First-principles data

Formula, Symmetry, Case, Method, Remark, Result
GeSiO4, Cmmm, "+2% biaxial strain in the (001) plane, other dimensions held", mBJ, -, m_h* (harmonic average over directions) 1.504 mₑ
InCdScO₄, "R3m, no. 160", -, r2SCAN, -, m_h* (harmonic average over directions) 2.180 mₑ
ordered Hf₀.₄Zr₀.₆O₂, "R3̄m, no. 166", -2% strain applied along the [0001] axis, PBE, -, m_h* (harmonic average over directions) 0.718 mₑ; total energy per atom referenced to zero strain 2.620 meV atom⁻¹; axial stress under uniaxial loading (tensile positive) -3.669 GPa
Y2O3, R-3c, "-2.4% biaxial strain in the (11-20) plane, other dimensions held", WC, doubtful, m_h* (harmonic average over directions) 1.637 mₑ
GaAl7N8, P3m1, -, PBE, -, m_h* (harmonic average over directions) 0.815 mₑ
ordered InP₀.₇₅As₀.₂₅, "Amm2, no. 38", -, PBE, -, m_h* (harmonic average over directions) 0.108 mₑ
HfF₂I₂, "Cmmm, no. 65", at 0.5 GPa, PBE+D3(BJ), -, m_h* (harmonic average over directions) 0.708 mₑ
AlScLa₂O₆, "P4/mmm, no. 123", at 8 GPa, PBEsol, doubtful, m_h* (harmonic average over directions) 0.902 mₑ
ordered MgSn₀.₅Ge₀.₅O₃, "R3, no. 146", -0.8% strain applied along the [11̄00] axis, vdW-DF-C09, doubtful, m_h* (harmonic average over directions) 1.786 mₑ
ordered Pb₂ZnSe₀.₅Te₂.₅, "Pm, no. 6", +0.5% strain applied along the [100] axis, PBE, doubtful, m_h* (harmonic average over directions) 0.616 mₑ
GaPSe₄, "I4̄, no. 82", "(001) biaxial strain, ε = -3.6%", PBE, -, "m_h* (harmonic average over directions) 0.647 mₑ; total energy per atom referenced to zero strain 4.087 meV atom⁻¹; average in-plane normal stress (+ tensile, − compressive) -0.626 GPa"
AlGaInP₃, "P3m1, no. 156", -, WC, -, m_h* (harmonic average over directions) 0.225 mₑ
ScLaO₃, "Pnma, no. 62", lattice fixed to that of LaLuO₃, r2SCAN, -, m_h* (harmonic average over directions) 1.578 mₑ
ScSbS₃, -, atomically thin sheet, PBEsol, -, m_h* (harmonic average over directions) 0.458 mₑ
Ca2ZrPbO6, P4/mmm, -, LDA, -, m_h* (harmonic average over directions) 0.774 mₑ; G_H 70.74 GPa; VRH Young's modulus 185.1 GPa; elastic stiffness constant C11 253.6 GPa; elastic stiffness constant C12 153.2 GPa
Ag₃LiCl₄, "C2/m, no. 12", -, PBE, doubtful, m_h* (harmonic average over directions) 0.993 mₑ